DFT results

Cu2In2Se3S in No. 5; r2SCAN; shear modulus G: 24 GPa; Young's modulus E: 65 GPa